First-principles data

Calculations on MoCl5 adsorbed on a full inhibitor layer of ethanol (bound by EtOH → C2H5O* + ½ H2; 5.4 per nm²), less one molecule per cell, on bare Co(0001) slab (1.47 nm² cell, gas at 10 Pa) with transition-state theory on rev-vdW-DF2//r2SCAN+rVV10 (remark: not checked against measurements; the reference layer relaxed to a lower form; with estimated vibrations) yield a log10 of the equilibrium fractional coverage by the intact molecule, ignoring reactions (400 °C) of 0.0.